* LaB2C2 in I4/mcm: r2SCAN imaginary part of the interband dielectric function at 0.5 eV 2.4, imaginary part of the interband dielectric function at 0.75 eV 0.79, imaginary part of the interband dielectric function at 1 eV 0.52, imaginary part of the interband dielectric function at 1.25 eV 0.81, imaginary part of the interband dielectric function at 1.5 eV 2.0, imaginary part of the interband dielectric function at 2 eV 6.1
* Cu3Ag in P2_1/m: r2SCAN imaginary part of the interband dielectric function at 0.5 eV 14, imaginary part of the interband dielectric function at 0.75 eV 3.9, imaginary part of the interband dielectric function at 1 eV 1.5, imaginary part of the interband dielectric function at 1.25 eV 0.78, imaginary part of the interband dielectric function at 1.5 eV 0.49, imaginary part of the interband dielectric function at 2 eV 5.7